Simulation summary

SiH3Cl adsorbed on Si(100)-(2×1), with one H on each dimer atom, coverage 0.85 per nm², intact
functional: r²SCAN+rVV10
shortest nonbonded distance from adsorbate Si to surface H: 2.73 Å
largest change in Si-H bond length on adsorption: 0.005 Å
largest change in Si-Cl bond length on adsorption: 0.004 Å